Computed values

| crystal | symmetry | case | method | ionization energy [eV] |
|---|---|---|---|---|
| orthorhombic Cu$_2$SiSeS$_2$ | Imm2 | (100) surface plane, outermost layer Cu$_2$SiSeS$_2$, subsurface Cu$_2$SiSeS$_2$, from the bulk band edges | r²SCAN | 5.03 |
| Ba3BAsS7 | Pnma | (010) surface, ending in half a plane of S over half a plane of S and Ba3BAsS3, from the bulk band edges | r2SCAN+rVV10 | 5.94 |
| orthorhombic calcium arsenide (Ca$_3$As$_4$) | Fdd2 | (130) surface plane, outermost layer half a layer of As, subsurface 2 Ca (out of 3 Ca) and 2 As, from the bulk band edges | r2SCAN+rVV10 | 4.10 |
| trigonal Sb$_4$SiTe$_7$ | P$\bar{3}$m1 | (0001) surface plane, outermost layer Te, subsurface Sb, Te and Sb, from the bulk band edges | r2SCAN+rVV10 | 4.52 |
| orthorhombic Ga$_2$GeO$_4$ | Ama2 | (010) surface plane, outermost layer Ge, subsurface 2 O, from the bulk band edges | r²SCAN | 6.75 |
| elpasolite FeKRb$_2$F$_6$ | - | (111) surface plane, outermost layer half a layer of K, subsurface Rb, from the bulk band edges | HSE06 | 6.18 |
| Li4SeO5 | C2/c | (110) surface, ending in Li over O, from the bulk band edges | HSE06 | 6.88 |
| tetragonal hafnium germanate | I4$_1$/a | (101) surface plane, outermost layer HfO, subsurface O, from the bulk band edges | r²SCAN | 6.94 |